First-principles data

When Ta₅Ge (Cmmm) (with the lattice vectors of Ta₅Sn) is calculated with PET-OMAD-S (machine-learned potential), the lowest q = 0 optical phonon frequency ν_opt (minus sign if imaginary) is 48.21 1/cm.